Calculated properties

## gamma'-molybdenum monocarbide
r2SCAN results
ρ<sub>calc</sub>: 8.57 g cm⁻³
energy above the convex hull of competing phases: 231 meV per atom
E<sub>coh</sub>: 6.55 eV/atom
total density of states (TDOS) at E<sub>F</sub>: 0.67 per eV per atom
expt.: MoC (hexagonal): density 8.8 g/cm³ (theoretical (fully dense), approximate)

## LiSrAs (P63/mmc)
r²SCAN+rVV10 results
ρ<sub>calc</sub>: 4.00 g cm⁻³
energy above the convex hull of competing phases: -74 meV per atom
E<sub>coh</sub>: 3.42 eV/atom

## K<sub>3</sub>HTe (Pm-3m, #221)
the Bethe-Salpeter equation (on r²SCAN's bands) results
Bethe-Salpeter binding energy E<sub>b</sub> of the first singlet exciton: 0.768 eV
first bright exciton energy above S<sub>1</sub>: 0.000 meV
total oscillator strength per unit volume of the lowest-energy bright exciton: 10.94 per nm³
ΔE<sub>ST</sub>: 325.7 meV

## AlNaSe<sub>2</sub> (Fdd2, #43)
r²SCAN+rVV10 results
highest piezoelectric coupling k² for thickness-longitudinal vibration: 15.1 %
highest longitudinal piezoelectric stress constant: 0.76 C/m2
maximum effective transverse piezoelectric coefficient e<sub>31</sub>,f: 1.40 C/m2
largest ratio of the squared effective piezoelectric coefficient e<sub>31</sub>,f to the absolute permittivity: 20.0 GPa
largest squared coupling factor of the thickness-shear mode: 32.3 %

## AlB<sub>3</sub> (R-3m, #166)
PBEsol results
ω<sub>ln</sub>: 55.2 meV
clean-limit London penetration depth: 36 nm
superconducting coherence length in the clean limit: 54 nm
superconducting gap variation over the Fermi surface: 80 %
λ⟨ω²⟩: 3117 meV²

## hexagonal cupric selenide
r²SCAN+rVV10 results
optical transmission window width above the lowest-energy plasmon: 0.00 eV
hyperbolic window width ΔE: 0.27 eV
C* (CIE L*C*h): 18
L* colour parameter: 63
CIELAB red–green component: -12
b*: 13

## Sn<sub>2</sub>Li<sub>2</sub>S<sub>3</sub> (R-3m, #166)
HSE06 results
computed energy gap: 0.99 eV

## RbB<sub>2</sub>F<sub>7</sub> (P2/c, #13)
r2SCAN results
optical dielectric constant: 1.72

## Cd<sub>9</sub>Zr<sub>5</sub>Sc<sub>2</sub> (P4/mmm, #123)
r2SCAN results
Fermi velocity v<sub>F</sub>: 2.62 10⁵ m/s

## ZnCa<sub>2</sub>Si<sub>2</sub>O<sub>7</sub> (P-42<sub>1</sub>m, #113)
r2SCAN results
magnetic moment: 0.00 μB per atom

## Be<sub>3</sub>MgGe<sub>2</sub>O<sub>8</sub> (P3, #143)
r²SCAN+rVV10 results
computed energy gap: 3.59 eV

## ScCuCdP2 (P3m1)
HSE06 with spin-orbit coupling results
ΔE<sub>g</sub> (smallest vertical gap minus band gap, HSE06 with SOC): 1.07 eV
HSE06 band gap reduction due to spin-orbit coupling: 0.00 eV

## Th3Ru (Pnma)
r2SCAN results
E<sub>f</sub>: -0.31 eV/atom

## cadmium cobaltite spinel
r²SCAN+U results
bulk modulus: 209 GPa

## LaPt2B2C (I4/mmm)
PBEsol results
superconducting coherence length in the clean limit: 86 nm
λ⟨ω²⟩: 952 meV²
superconducting gap variation over the Fermi surface: 97 %
clean-limit London penetration depth: 52 nm
ω<sub>ln</sub>: 22.0 meV

## ScYAs<sub>2</sub> (P4/mmm, #123)
r2SCAN results
E<sub>f</sub>: -1.66 eV/atom